DFT results

| Compound | Symmetry | Theory | Formation energy [eV/atom] |
|---|---|---|---|
| Zn<sub>3</sub>BN<sub>3</sub> | R32 | DFT (r2SCAN) | -0.01 |
| CdSb<sub>4</sub>Te<sub>4</sub> | P-3m1 | r2SCAN+D4 | -0.16 |
| Cr<sub>4</sub>Nb<sub>5</sub>O<sub>18</sub> | P4<sub>2</sub>nm | r2SCAN+U | -2.76 |
| Th2WSiN6 | R-3 | DFT (r2SCAN) | -1.33 |